DFT results

We ran r²SCAN+rVV10 on aniline adsorbed on hydroxylated hexagonal La2O3(0001), with 10.0 OH per nm² (1.20 nm² cell) (remark: includes a rearrangement of the surface; the slab has a lower form; the surface has many forms, and lower ones may exist) and found that its closest N···La contact, N of the molecule to La of the surface is 2.86 Å, its closest H···O contact, H of the molecule to O of the surface is 1.85 Å and its net molecular charge in the adsorbed state (Bader partitioning) is -0.01 e.